Calculated properties

MgZn₂S₃ in Imm2, No. 44, S self-interstitial, at the allowed chemical potentials that minimize its formation energy / r2SCAN with HSE06 band edges (remark: further charges may be stable) / formation energy with Fermi level in mid gap 1.79 eV
lanthanum diarsenide in P2₁/c, No. 14, N replacing As, 4e (0.46, 0.15, 0.67), under optimal growth conditions for forming this defect / r2SCAN+rVV10 with HSE06 band edges / formation energy with Fermi level in mid gap 2.54 eV
calcium magnesium disilicate in C2/c, No. 15, P replacing Si, at the allowed chemical potentials that minimize its formation energy / r2SCAN with HSE06 band edges / formation energy with Fermi level in mid gap 0.28 eV
Cd₄TeSe₃ in Pmm2, No. 25, Li replacing Cd, 1b site (0, 0.5, 0.04), under growth conditions most favorable to the defect / r2SCAN+rVV10 with HSE06 band edges / formation energy with Fermi level in mid gap 0.43 eV